DFT results

Calculations on aluminum diffusion along the Σ=13 (431)[1̄11] symmetric tilt boundary of body-centred cubic Mo with r2SCAN (remark: this method missed its lab check) yield a substitutional Al energy relative to the most stable Al site there of 0.00 eV, an E(Al_Mo + V_Mo pair) − E(most stable Al state there) of 1.66 eV and a relative energy of the Al interstitial or interstitialcy, referenced to the most stable Al state there of 1.63 eV. Calculations on Al grain-boundary diffusion in the Σ = 11 (332)[11̄0] symmetric tilt GB of FCC Cu with r2SCAN (remark: this method missed its lab check) yield a substitutional Al energy relative to the most stable Al site there of 0.00 eV, an E(Al_Cu + V_Cu pair) − E(most stable Al state there) of 0.51 eV and a relative energy of the Al interstitial or interstitialcy, referenced to the most stable Al state there of 0.76 eV.